Computed values

compound, case, theory, mean length of the bonds between Pb and ligand O [Å], ⟨r(Pb–OH2)⟩ [Å], number of H-bonds donated to outer-shell waters, number of H-bonds accepted from outer-shell waters
aqueous [Pb(NO₃)₂(H₂O)₂] complex, "square pyramidal, singlet, ligand bound by 3 O; ligand, in any protonation state: nitrate", B3LYP-D4/C-PCM with 12 explicit outer waters, 2.734, 2.511, 4, 6